Simulation summary

Within transition-state theory on r2SCAN+rVV10, the reaction SiHCl2* → SiHCl* + Cl* (decomposition of an adsorbed fragment; the group's Cl moves to a surface Si atom that is bonded to its site, and its Si atom bonds to a surface Si atom that is bonded to its site) at neighbouring atoms of two dimers in one row (Si-SiHCl2 and Si-H) on otherwise uncovered silicon (001) surface with 2×1 periodicity (slab model with a 2.36 nm² lateral cell) (remark: this method missed its lab check on barriers; the reference surface isn't in its lowest form; the reference surface relaxed to a lower form) is found to have a log₁₀ of the first-order rate constant for barrier crossing at 400 °C, in s⁻¹ of 5.3, a log₁₀ of the first-order rate constant for barrier crossing at 600 °C, in s⁻¹ of 7.1, a log₁₀ of the first-order rate constant for barrier crossing at 800 °C, in s⁻¹ of 8.2 and a log₁₀ of the first-order rate constant for barrier crossing at 1000 °C, in s⁻¹ of 8.9.

La diffusing by the vacancy mechanism in TiN (Fm-3m, no. 225) (substituting for Ti, as a complex with a vacant Ti site) was studied in optB86b-vdW on r2SCAN geometries (remark: not checked against measurements), where its E<sub>b</sub>(solute–vacancy), with E<sub>b</sub> > 0 for attraction equals 0.22 eV.

The band of the rock of CH3 bonded to N (mixed with the antisymmetric deformation of CH3 bonded to N; the highest in wavenumber of 4 such; 2 modes per cell) at the reacting site after the step N-H* + Hf(NMe2)4 → N-Hf(NMe2)3* + HNMe2 on amorphous Si<sub>3</sub>N<sub>4</sub> with surface NH<sub>2</sub> (4.3 nm⁻²) and NH (4.3 nm⁻²) (computational cell 1.2 nm² in area) was studied in PBEsol (remark: not checked against measurements; one small patch, and a learned potential made the glass; the product may have lower forms), where its absolute IR intensity A per cell (E-field perpendicular to the surface) equals 22 km/mol.

Within LAK on r2SCAN geometries, a Zn atom (neighbours O at 1.93, 1.98 and 2.02 Å; H at 1.69 Å; nearest metal Zn at 2.86 Å; 1.69 Å from the defect) at an O vacancy holding one H (charge 0; as H on metal; the missing O was bonded to 1 Ga and 2 Zn; nearest metals Zn at 1.2 Å, Ga at 1.7 Å, Zn at 2.5 Å, Zn at 3.3 Å and Ga at 3.4 Å) in amorphous GaZnO_x (Ga/Zn = 1/2) (remark: not checked against measurements; a learned potential made the glass; it may ionize in a larger cell; the isotropic part lacks core polarization; this form is never the stable one in HSE06) is found to have a zinc-67 isotropic hyperfine constant of 74.1 MHz, a principal value of A(⁶⁷Zn) with the smallest magnitude of 66.6 MHz, a principal ⁶⁷Zn HFCC (middle in magnitude) of 68.8 MHz and a ⁶⁷Zn hyperfine tensor eigenvalue of greatest magnitude of 86.8 MHz.